Task: estimate the HISS result for LuInSe2 (R3m) (+1% biaxial strain in the (0001) plane) (remark: without LO-TO splitting).
Answer: highest phonon wavenumber at q = 0 (without LO–TO splitting) 168 cm^-1

Task: estimate the HSE06 hybrid DFT result for monoclinic Cd2BaK2O4 (C2/m) (remark: without LO-TO splitting).
Answer: highest phonon wavenumber at q = 0 (without LO–TO splitting) 488 cm^-1

Q: What does r²SCAN+D3(BJ) give for RbLiCl2 (Cmcm) (remark: without LO-TO splitting)?
A: The highest phonon wavenumber at q = 0 (without LO–TO splitting) is 392 cm^-1.

Task: estimate the DFT (PBEsol) result for cubic Cs2TeI6 (Fm-3m) (remark: without LO-TO splitting).
Answer: highest phonon wavenumber at q = 0 (without LO–TO splitting) 161 cm^-1

Task: estimate the DFT (PBEsol) result for orthorhombic Y2BaO4 (Cmcm) (remark: without LO-TO splitting).
Answer: highest phonon wavenumber at q = 0 (without LO–TO splitting) 576 cm^-1

Task: estimate the r2SCAN meta-GGA result for orthorhombic Pd2V (Immm) ([001] axis strained by -2.4%, remaining dimensions unchanged) (remark: without LO-TO splitting).
Answer: highest phonon wavenumber at q = 0 (without LO–TO splitting) 240 cm^-1

Q: What does MACE-MPA-0 (machine-learned potential) give for Cd4SSe2Te (R3m) (+2% biaxial strain in the (10-10) plane) (remark: without LO-TO splitting)?
A: The highest phonon wavenumber at q = 0 (without LO–TO splitting) is 239 cm^-1.

Task: estimate the r²SCAN+rVV10 result for tetragonal Pb4F4I3Br (I4mm) (remark: without LO-TO splitting).
Answer: highest phonon wavenumber at q = 0 (without LO–TO splitting) 274 cm^-1

Q: What does HSE06 hybrid DFT give for chalcopyrite SnCdP2 (under +4.5% shear between [110] and [001]) (remark: without LO-TO splitting)?
A: The highest phonon wavenumber at q = 0 (without LO–TO splitting) is 354 cm^-1.

Q: What does DFT (PBEsol) give for SrZrSi2O7 (C2) (remark: without LO-TO splitting)?
A: The highest phonon wavenumber at q = 0 (without LO–TO splitting) is 954 cm^-1.

Task: estimate the HSE06 hybrid DFT result for tetragonal Ga2AgAsS2 (I-4m2) (1 GPa) (remark: without LO-TO splitting).
Answer: highest phonon wavenumber at q = 0 (without LO–TO splitting) 352 cm^-1

Q: What does PET-MAD-S 1.6+D3(BJ) (machine-learned potential) give for rhombohedral ZrRb2Cl6 (R-3) ((11-20)-plane biaxial strain: +3.6%) (remark: without LO-TO splitting)?
A: The highest phonon wavenumber at q = 0 (without LO–TO splitting) is 326 cm^-1.

Task: estimate the SevenNet-0 (machine-learned potential) result for cubic Sc6SiGeC2 (Fm-3m) ((001)-plane biaxial strain: +1.6%) (remark: without LO-TO splitting).
Answer: highest phonon wavenumber at q = 0 (without LO–TO splitting) 610 cm^-1

Task: estimate the DFT (PBEsol) result for cubic Sc3SiC (Pm-3m) (remark: without LO-TO splitting).
Answer: highest phonon wavenumber at q = 0 (without LO–TO splitting) 572 cm^-1

Q: What does r2SCAN meta-GGA give for triclinic Sn2Ti2Te3SSe4 (P1) (remark: without LO-TO splitting)?
A: The highest phonon wavenumber at q = 0 (without LO–TO splitting) is 404 cm^-1.

Task: estimate the MACE-MPA-0 (machine-learned potential) result for orthorhombic CaRbCsBrI3 (Imm2) (remark: without LO-TO splitting).
Answer: highest phonon wavenumber at q = 0 (without LO–TO splitting) 181 cm^-1

Q: What does DFT (PBEsol) give for trigonal Zn3Cd3S5Te (P3m1) (remark: without LO-TO splitting)?
A: The highest phonon wavenumber at q = 0 (without LO–TO splitting) is 328 cm^-1.

Task: estimate the PET-OMat-S (machine-learned potential) result for tetragonal Mg2AgBO4 (I-42m) (remark: without LO-TO splitting).
Answer: highest phonon wavenumber at q = 0 (without LO–TO splitting) 831 cm^-1

Q: What does r2SCAN meta-GGA give for cubic Al2CoFe (Fm-3m) (remark: without LO-TO splitting)?
A: The highest phonon wavenumber at q = 0 (without LO–TO splitting) is 378 cm^-1.

Task: estimate the MACE-MPA-0 (machine-learned potential) result for Ru2Ga3 (I4/mmm) (+0.75% uniaxial strain along [100]) (remark: without LO-TO splitting).
Answer: highest phonon wavenumber at q = 0 (without LO–TO splitting) 212 cm^-1

Q: What does HSE06 hybrid DFT give for orthorhombic Zn7S3Te4 (Imm2) (under +4.5% shear between [001] and [100]) (remark: without LO-TO splitting)?
A: The highest phonon wavenumber at q = 0 (without LO–TO splitting) is 320 cm^-1.

Task: estimate the HSE06 hybrid DFT result for orthorhombic Sn2AgTe3 (Immm) (uniaxially strained by +1% along [010]) (remark: without LO-TO splitting).
Answer: highest phonon wavenumber at q = 0 (without LO–TO splitting) 119 cm^-1

Task: estimate the HSE06 hybrid DFT result for cubic W3FeV4 (Im-3m) (under +1.8% shear between [110] and [001]) (remark: without LO-TO splitting).
Answer: highest phonon wavenumber at q = 0 (without LO–TO splitting) 333 cm^-1

Q: What does rVV10 give for trigonal TiZr2S2Se4 (P3m1) (remark: without LO-TO splitting)?
A: The highest phonon wavenumber at q = 0 (without LO–TO splitting) is 312 cm^-1.

Task: estimate the r2SCAN meta-GGA result for orthorhombic Zn2BeTe3 (Cmc21) (remark: without LO-TO splitting).
Answer: highest phonon wavenumber at q = 0 (without LO–TO splitting) 445 cm^-1

Q: What does r2SCAN meta-GGA give for rhombohedral CdMg4Te5 (R3m) (remark: without LO-TO splitting)?
A: The highest phonon wavenumber at q = 0 (without LO–TO splitting) is 281 cm^-1.

Q: What does HSE06 hybrid DFT give for orthorhombic AlIn3As2Sb2 (Cmm2) (uniaxially strained by +1% along [010]) (remark: without LO-TO splitting)?
A: The highest phonon wavenumber at q = 0 (without LO–TO splitting) is 311 cm^-1.

Q: What does SevenNet-l3i5 (machine-learned potential) give for tetragonal AuCs5O2Te (P4/mmm) (remark: without LO-TO splitting)?
A: The highest phonon wavenumber at q = 0 (without LO–TO splitting) is 521 cm^-1.

Task: estimate the HSE06 hybrid DFT result for LaZnSi (P-6m2) (+3% biaxial strain in the (0001) plane) (remark: without LO-TO splitting).
Answer: highest phonon wavenumber at q = 0 (without LO–TO splitting) 280 cm^-1

Task: estimate the r2SCAN meta-GGA result for rhombohedral HgCdSeTe (R3m) ((0001)-plane biaxial strain: +2%) (remark: without LO-TO splitting).
Answer: highest phonon wavenumber at q = 0 (without LO–TO splitting) 165 cm^-1

Task: estimate the SevenNet-l3i5 (machine-learned potential) result for monoclinic Au3Pt (C2/m) ((001)-plane biaxial strain: +1.2%) (remark: without LO-TO splitting).
Answer: highest phonon wavenumber at q = 0 (without LO–TO splitting) 134 cm^-1

Task: estimate the DFT (PBEsol) result for VAl2 (Cmmm) (remark: without LO-TO splitting).
Answer: highest phonon wavenumber at q = 0 (without LO–TO splitting) 397 cm^-1